Computed values

Within optB86b-vdW on r2SCAN geometries, dissolved Zn in Mo3Si (space group Pm-3n) (rich limits set by the pure elements or spontaneous vacancies, ignoring other compounds) (remark: the same calculation in r2SCAN missed its lab check; this route is in doubt) is found to have an activation energy for Mo-vacancy-mediated diffusion at equilibrium under Mo-rich conditions, referenced to the most stable site of 5.91 eV and an equilibrium activation energy for diffusion by the Mo vacancy mechanism, relative to its most stable site (Si-rich limit) of 3.87 eV.
Within DFT-r2SCAN, a Ga atom (bonded to 4 O at 1.81 to 1.87 Å) (the 2nd highest in coupling of 3 such) in amorphous Ga-Zn oxide (Ga:Zn = 5:1) (defect-free, quenched sample 5) (remark: such values missed their lab check; a learned potential made the glass; the sign means little, as η is near 1) is found to have a C_Q (e²qQ/h) of ⁷¹Ga of -7.0 MHz and an EFG asymmetry parameter η of 0.90.
Within ωB97M-V/SMD//B3LYP-D4, the aqueous cleavage of the Si-O bond of Si-OH at a bridgehead of the cage Si(OSiH2O)3SiH (a cluster model of SiO2) by acid hydrolysis with H3O⁺ (with 3 extra explicit water molecules and 1 M etchant, via an associative route) (remark: this method missed its lab check; probably too high, as the hydronium must stay beside the bond) is found to have a gas-phase electronic contribution to ΔG‡ at 25 °C of 11.7 kJ mol⁻¹, a continuum solvation contribution to the Gibbs energy of activation at 25 °C of -2.1 kJ mol⁻¹, a ΔZPVE term in ΔG‡ (25 °C) of 12.0 kJ mol⁻¹, a thermal enthalpy part of the Gibbs energy barrier at 25 °C of -3.3 kJ mol⁻¹ and an entropic contribution (−TΔS‡) to the Gibbs free energy of activation at 25 °C of 65.2 kJ mol⁻¹.
A surface Cu atom (bonded to 8 Cu, and to O of the adsorbate; 0.1 Å above the adsorbate-free surface's top heavy atom) beside intact adsorbed acetic acid on bare Cu(100) surface (adsorbed at an areal density of 0.99/nm²) was studied in PBEsol ΔSCF on r2SCAN+rVV10 geometries, where its E<sub>B</sub>(Cu 2p3/2) (E<sub>F</sub> = 0, calibrated to one experimental line) equals 932.39 eV and its Cu 2p3/2 binding energy shift relative to the substrate peak equals -0.42 eV.
Within DFT-HSE06, tin-site silver in rutile SnO<sub>2</sub> (net magnetization 2 μB (q = -1), 1 μB (q = -2)) (remark: such energies were too low in their lab check) is found to have a vertical photoionisation energy for electron release from charge state -2 of 0.95 eV and an E<sub>em</sub> for hole capture at q = -2 (vertical, if radiative) of 1.91 eV.
O<sub>2</sub> on bare (11-20)-oriented 4H-SiC (coverage 0.93 × 10¹⁴ cm⁻², molecular state) was studied in rev-vdW-DF2//r2SCAN+rVV10 (remark: the same calculation in r2SCAN+rVV10 missed its lab check), where its electronic adsorption energy ΔE<sub>ads</sub>, exothermic negative equals -2.83 eV.
C on O's site near the interface of amorphous Al2O3 on β-Ga2O3(-201) (interface 1, 0.8 Å deep in β-Ga<sub>2</sub>O<sub>3</sub>) was studied in DFT-r2SCAN (remark: one site in one model; one charge is only metastable; includes a wider rearrangement of the stack; the same calculation in HSE06 missed its lab check), where its E(+4/+3) − E<sub>V</sub>(β-Ga<sub>2</sub>O<sub>3</sub>) equals 3.07 eV.
Within transition-state theory with Eckart tunneling on r2SCAN-D4//ωB97X-D3(BJ), the gas-phase ligand exchange Hf(N(CH3)2)3Cp + SiH2Cl2 → Hf(N(CH3)2)2CpCl + SiH2ClN(CH3)2 (remark: not checked against measurements; overstated, as the saddle lies below the reactants) is found to have a log10 of the high-pressure-limit rate constant (cm³ molecule⁻¹ s⁻¹) at 100 °C of -19.7, a log10 of the high-pressure-limit rate constant (cm³ molecule⁻¹ s⁻¹) at 200 °C of -19.2, a log10 of the high-pressure-limit rate constant (cm³ molecule⁻¹ s⁻¹) at 300 °C of -18.9 and a log10 of the high-pressure-limit rate constant (cm³ molecule⁻¹ s⁻¹) at 400 °C of -18.6.